Computed values

Crystal, System, Functional, Remark, Bond dissociation energy at 0 K [eV]
gas-phase dissociation TaMeCl2 → TaCl2 + CH3, -, B2GP-PLYP-D3(BJ)//ωB97X-D3(BJ), not checked against measurements; a ground state's spin is unsure, 3.02
gas-phase dissociation Ir(MeCp)(CO) → Ir(CO) + MeCp, -, ωB97M-V//ωB97X-D3(BJ), not checked against measurements; a ground state's spin is unsure, 3.16
splitting of a free MoO2Cl(OH) molecule into neutral MoO2(OH) and Cl fragments, -, ωB97M-V//ωB97X-D3(BJ), not checked against measurements, 4.18
gas-phase dissociation MoCl4(PMe3)2 → MoCl3(PMe3)2 + Cl, -, B2GP-PLYP-D3(BJ)//ωB97X-D3(BJ), not checked against measurements, 3.32
the gas-phase dissociation CH2FO → HCOF + H, parent molecule: fluoromethoxy radical, ωB97M-V//ωB97X-D3(BJ), not checked against measurements, 0.45
splitting of a free NbO2F molecule into neutral NbO2 and F fragments, -, CCSD(T)//ωB97X-D3(BJ), not checked against measurements; some of this molecule's thresholds have a large triples correction, 6.04
gas-phase dissociation Hf(EtCp)(NMe2) → Hf(NMe2) + EtCp, -, B2GP-PLYP-D3(BJ)//ωB97X-D3(BJ), not checked against measurements, 4.23
gas-phase dissociation InBr3(OMe2) → InBr2(OMe2) + Br, -, PBE0-D3(BJ)//ωB97X-D3(BJ), not checked against measurements, 3.37
gas-phase dissociation AlMe2(iBu) → AlMe2 + iBu, -, r2SCAN-D4//ωB97X-D3(BJ), not checked against measurements, 3.06
gas-phase dissociation CpH → C5H5 (SMILES [C]1=CCC=C1) + H, parent molecule: cyclopentadiene, CCSD(T)//ωB97X-D3(BJ), not checked against measurements, 4.93
splitting of a free InF(OH) molecule into neutral In(OH) and F fragments, -, CCSD(T)//ωB97X-D3(BJ), not checked against measurements, 2.79
the gas-phase dissociation MoEtCl → MoEt + Cl, -, CCSD(T)//ωB97X-D3(BJ), not checked against measurements, 4.43
gas-phase dissociation VMe3 → VMe2 + CH3, -, B2GP-PLYP-D3(BJ)//ωB97X-D3(BJ), not checked against measurements, 2.22
the gas-phase dissociation CoBr(CO)2 → Co(CO)2 + Br, -, B2GP-PLYP-D3(BJ)//ωB97X-D3(BJ), not checked against measurements; the double hybrid and the other functionals disagree; spin-contaminated, 2.47
splitting of a free ZnHCl molecule into neutral ZnH and Cl fragments, -, CCSD(T)//ωB97X-D3(BJ), not checked against measurements, 4.70
the gas-phase dissociation POF → PF + O, -, CCSD(T)//ωB97X-D3(BJ), not checked against measurements, 7.01
the gas-phase dissociation dmp → (CH3)2NCH2CHCH2 + H, parent molecule: 3-dimethylaminopropyl radical, ωB97M-V//ωB97X-D3(BJ), not checked against measurements, 1.40
gas-phase dissociation butyrolactone → C4H5O2 (SMILES O=C1[CH]CCO1) + H, parent molecule: γ-butyrolactone, PBE0-D3(BJ)//ωB97X-D3(BJ), not checked against measurements, 3.84
the gas-phase dissociation LaCl3(OH2) → LaCl3 + H2O, -, ωB97M-V//ωB97X-D3(BJ), not checked against measurements, 1.01
splitting of a free BBrI molecule into neutral BBr and I fragments, -, B2GP-PLYP-D3(BJ)//ωB97X-D3(BJ), not checked against measurements, 2.07
the gas-phase dissociation AlEtCl → AlEt + Cl, -, r2SCAN-D4//ωB97X-D3(BJ), not checked against measurements, 4.00
gas-phase dissociation In(MeCp)Me → In(MeCp) + CH3, -, B2GP-PLYP-D3(BJ)//ωB97X-D3(BJ), not checked against measurements, 0.13
the gas-phase dissociation (CH2SiH2)2 → C2H7Si2 (SMILES [CH]1[SiH2]C[SiH2]1) + H, "parent molecule: 1,3-disilacyclobutane", ωB97M-V//ωB97X-D3(BJ), not checked against measurements, 4.19
the gas-phase dissociation HfH3(SH) → HfH2(SH) + H, -, B2GP-PLYP-D3(BJ)//ωB97X-D3(BJ), not checked against measurements, 3.28